DFT results

When K3Te7 [No. 65] is calculated with DFT-PBEsol, the ρ is 4.38 g cm⁻³ and the DOS at the Fermi level is 0.44 per eV per atom.
We ran DFT (r2SCAN) on Au3La3Ca4 [No. 186] and found that its ΔHf is -0.5 eV per atom.
We ran DFT (r2SCAN) on TaFe2NiO6 [No. 1] and found that its maximum local magnetic moment is 3.63 μ_B, its magnetisation μ0M is 0.77 T and its magnetic energy difference ΔE = E_other − EFM (lowest-energy other order) is -59.5 meV per magnetic atom.
We ran hybrid DFT (HSE06) on InCuP2Se6 [No. 163] and found that its calculated Eg is 1.3 eV.